First-principles data

TiO2(B) [C2/m] was studied in r²SCAN for the defects, against the other code's G0W0 band edges, where its p-type pinning energy E_pin(p) − E_VBM(G₀W₀) equals 1.90 eV and its E_CBM(G0W0) − E_F at the n-type doping limit equals -0.54 eV.

orthorhombic BaIn₄O₇ [Cmcm] was studied in r²SCAN for the defects, against the other code's G0W0 band edges, where its p-type pinning energy E_pin(p) − E_VBM(G₀W₀) equals 1.60 eV and its E_CBM(G0W0) − E_F at the n-type doping limit equals -1.30 eV.

triclinic Ti₄SnO₁₀ [P1̄] was studied in r²SCAN for the defects, against the other code's G0W0 band edges, where its p-type pinning energy E_pin(p) − E_VBM(G₀W₀) equals 1.60 eV and its E_CBM(G0W0) − E_F at the n-type doping limit equals 0.17 eV.

Within r²SCAN for the defects, against the other code's G0W0 band edges, orthorhombic Zn₂BeO₃ [Imm2] is found to have a p-type pinning energy E_pin(p) − E_VBM(G₀W₀) of 0.89 eV and an E_CBM(G0W0) − E_F at the n-type doping limit of -0.67 eV.